Simulation summary

crystal	space group	method	result
H₈Li₃N₄Na	#82	r2SCAN shifted to the HSE06 gap	onset of direct absorption at 1 per μm 4.35 eV; calculated onset above band gap 0.18 eV; onset of direct absorption at 10 per μm 5.42 eV; direct absorption at 589 nm 0.00 per μm; efficiency of an ideal solar cell 0.5 μm thick by direct absorption 0.0 %
La₂NiRh₃Si₄	#115	DFT-r2SCAN	field gradient Vzz (La) 6.36 ×10²¹ V/m²; field gradient's asymmetry (La) 0.22; quadrupole coupling size (La) 31.7 MHz; highest NQR line (La) 6.75 MHz; field gradient Vzz (Ni) -2.33 ×10²¹ V/m²; field gradient's asymmetry (Ni) 0.00
P₂Pb₂Yb	#166	r2SCAN+rVV10	permittivity at 633 nm (ε1) 14; permittivity at 633 nm (ε2) 11
FeCo2Zn	P4/mmm	DFT-r2SCAN	plasma frequency 5.83 eV; rms Fermi velocity 6.25 ×10⁵ m/s; resistivity times mean free path 11.5 ×10⁻¹⁶ Ω m²; lowest plasma frequency 5.34 eV; highest plasma frequency 6.06 eV; resistivity times mean free path along best axis 10.7 ×10⁻¹⁶ Ω m²
Cu2GaSe3	Imm2	DFT-r2SCAN	formation energy -0.46 eV/atom
Ir₂Ni₂Rh	#12	DFT-r2SCAN	magnetic moment 0.00 μB/atom
Au₂PdZr	#59	DFT-r2SCAN	field gradient Vzz (Zr) 3.02 ×10²¹ V/m²; field gradient's asymmetry (Zr) 0.85; quadrupole coupling size (Zr) 12.8 MHz; highest NQR line (Zr) 3.48 MHz; field gradient Vzz (Pd) 7.50 ×10²¹ V/m²; field gradient's asymmetry (Pd) 0.88
SbTe₃Ti₃	#176	r2SCAN+rVV10	calculated band gap with spin-orbit coupling 0.00 eV
Fe3Ni4Pt	Pmma	DFT-r2SCAN	mean Bader basin volume (Fe) 10.6 Å³; mean Bader basin volume (Ni) 11.2 Å³; mean Bader basin volume (Pt) 17.0 Å³
Cu(IO₃)₂·2H₂O	#14	r2SCAN+rVV10	electrons per atom (filled shells, Cu 3d) 9.2; band centre from the valence band top (filled shells, Cu 3d) -1.91 eV; electrons per atom (filled shells, H 1s) 0.4; band centre from the valence band top (filled shells, H 1s) -7.85 eV; electrons per atom (filled shells, I 5p) 2.2; band centre from the valence band top (filled shells, I 5p) -5.60 eV
LaS₄Sn₂	#63	r2SCAN+rVV10	electrons per atom (filled shells, S 3p) 4.6; band centre from the Fermi level (filled shells, S 3p) -3.32 eV
CuNi₂Y₂	#71	DFT-r2SCAN	colour CIELAB (L*) 79; colour CIELAB (a*) 0.00; colour CIELAB (b*) -3; colour CIELAB (C*) 3
N₄SnSr₄	#2	DFT-r2SCAN	energy above hull 30 meV/atom; cohesive energy 3.98 eV/atom; density 5.01 g/cm³; formation energy with spin-orbit coupling -0.692 eV/atom
CuO₃P	#148	DFT-r2SCAN	formation energy -1.70 eV/atom
AgFO₂	#63	r2SCAN+rVV10	hole mass (along c) 2.7 m_e; hole mass (along a) 4.5 m_e; hole mass (along b) 25 m_e
AmO₅V₂	#59	r2SCAN+U	energy above hull 52 meV/atom; density 6.78 g/cm³; formation energy with spin-orbit coupling -2.770 eV/atom
CrLa₂MgO₆	#2	DFT-HSE06	calculated band gap 2.45 eV
AuCu₃Ga₄Sr₂	#115	DFT-r2SCAN	plasma frequency 5.44 eV; rms Fermi velocity 7.18 ×10⁵ m/s; resistivity times mean free path 12.4 ×10⁻¹⁶ Ω m²; lowest plasma frequency 3.93 eV; highest plasma frequency 6.05 eV; resistivity times mean free path along best axis 9.74 ×10⁻¹⁶ Ω m²
F₆O₂SbV	#2	r2SCAN+rVV10	elastic constant (C45) -0.4 GPa; elastic constant (C46) -0.7 GPa; elastic constant (C56) 1.7 GPa
N₂SrV	#14	DFT-r2SCAN	nearest neighbours (V–N) 1.81 Å; nearest neighbours (Sr–N) 2.55 Å
Ca₂LaSi₆	#191	DFT-r2SCAN	states at the Fermi level 0.52 per eV per atom
As₂CdLa₂MnO₂	#115	r2SCAN shifted to the HSE06 gap	calculated onset above band gap 0.11 eV; onset of direct absorption at 10 per μm 2.34 eV; direct absorption at 589 nm 0.92 per μm; efficiency of an ideal solar cell 0.5 μm thick by direct absorption 20.3 %
F₃InZn	#63	r2SCAN+rVV10	nearest neighbours (Zn–F) 2.02 Å; nearest neighbours (In–F) 2.44 Å
AgPt₂Ti₂	#127	DFT-r2SCAN	nearest neighbours (Ti–Pt) 2.61 Å; nearest neighbours (Ag–Ag) 2.85 Å